DFT results

Calculations on L12 Pd3Y(111) [Pm-3m, no. 221] (4.7 Å thick film) with PBEsol yield a work function of 4.06 eV.
Calculations on the (010) surface of TlInTiF6 [Cm] (9.1 Å film) with HISS yield an electron affinity of 3.36 eV.